DFT results

formula	symmetry	system	theory	work function [eV]
Li1 Se2 Zr1 (10-11)	P-3m1	-	r²SCAN	3.55
Ir2 Ti1 Zn1 (331)	Fm-3m	-	r²SCAN	4.38
Mo3 Pb1 Te3 (100)	Imma	-	r2SCAN+rVV10	4.62
SrCaGa4	P6/mmm	(0001) surface	r²SCAN	1.73
Fe3 Ir3 Rh2 (102)	P4/mmm	-	r²SCAN	4.57
Hf2 Ni1 (312)	I4/mcm	NM calculation	r²SCAN	3.92
Mg2 Si2 Y1 (102)	P4/mmm	-	r²SCAN	3.75
Li1 O1 Sr1 (110)	P4/nmm	-	GGA-PBEsol	2.15
N1 O1 V3 (10-14)	R-3	-	r²SCAN	3.52
Nb1 W3 (211)	Pm-3n	-	r²SCAN	4.25
Tb3Au5Zn6	Immm	(011) surface	r²SCAN	4.05
Li2 N7 Ti5 (311)	C2/m	-	r²SCAN	3.54